1. FeO (space group C2/c, No. 15): DFT-HSE06 theoretical bandgap 2.29 eV